Simulation summary

Q: What does PBE give for LaPtBN [P4/nmm]?
A: The magnetic moment is 0.0 μB per atom.

Task: estimate the G0W0 with the Bethe-Salpeter equation (from r2SCAN) result for KB(OH)4 [I41/a].
Answer: lowest G₀W₀-BSE excitation energy at Q = 0 8.02 eV and calculated exciton binding energy E_b accounted for in the optical band gap 1.32 eV